compound & space group & system & functional & result \\
\hline
hexagonal barium gold phosphide (BaAuP) & P-6m2, #187 & +1% [0001] uniaxial strain & r²SCAN & N(E) within ~0.2 eV of EF 0.101 states/eV per atom; energy relative to the unstrained structure 0.537 meV per atom; uniaxial normal stress (compression negative) 0.805 GPa \\
chromium gallium carbide MAX phase & - & -2% equibiaxial strain in (0001) & AM05 & N(E) within ~0.2 eV of EF 0.762 states/eV per atom \\
monoclinic C4Cl6 & C2/m, #12 & at 6 GPa & vdW-DF3-opt1 & direction-averaged hole mass mh (harmonic mean) 1.009 m_e \\
orthorhombic intermetallic MnCo5Al6 & Cmmm, #65 & - & GGA-PBEsol & magnetic moment per atom 0.09 μ_B/atom \\
Ti2Co2Al & Immm & - & HSE & elastic Debye temperature θD 462.6 K \\
tetragonal lanthanum nickel gallium germanide (La2NiGa4Ge2) & I4/mmm, #139 & - & vdW-DF2 & N(E) within ~0.2 eV of EF 0.539 states/eV per atom \\
cubic barium strontium zirconium oxide (BaSrZr2O6) & Fm-3m, #225 & - & GGA-PBEsol & volume per atom 14.4 Å³ per atom \\
tetragonal magnesium cadmium zinc sulfide (MgCd2ZnS4) & P-42m, #111 & - & GAM & formation energy from the elements -0.70 eV per atom \\